Simulation summary

Formula  Symmetry  Case  Functional  Remark  Highest zone-center phonon [cm-1]
Sc-Mg-Ga compound Sc3MgGa2  P4/mmm  on the lattice of Sc3ZnGa2  DFT-HSE06  without LO-TO splitting  297
ordered Mg0.25Zn0.75O  P-4m2  +1% biaxial strain in the (001) plane  DFT-PBEsol  without LO-TO splitting  584
LiAlC (lithium aluminum carbide)  F-43m  -  WC  without LO-TO splitting  591
MgB2SeS3  Cm  +1.5% biaxial strain in the (100) plane  PET-OMat-S+D3(BJ) (machine-learned potential)  without LO-TO splitting  755
HfNb2Si6 (hafnium niobium silicide)  C222  -  PET-OMat-S (machine-learned potential)  without LO-TO splitting  381
PoGa2S4  I4/m  +3.6% biaxial strain in the (001) plane  DFT-r2SCAN  without LO-TO splitting  400
MgCdSTe  P3m1  +1% uniaxial strain along [0001], other dimensions held  PBEsol+D3(BJ)  without LO-TO splitting  356
stannite Cu2HgGeTe4  I-42m  -  DFT-r2SCAN  without LO-TO splitting  223
cubic inverse perovskite Ca3GeO  -  +1.5% uniaxial strain along [001], other dimensions held  BEEF-vdW  without LO-TO splitting  317
ordered Si0.3Ge0.7  R3m  -1% biaxial strain in the (0001) plane  PET-OMat-S (machine-learned potential)  without LO-TO splitting  466
SrTaNO2  P4mm  -  SevenNet-0+D3(BJ) (machine-learned potential)  without LO-TO splitting  638
KRhO2 (potassium rhodium oxide)  R3m  -  DFT-r2SCAN  without LO-TO splitting  510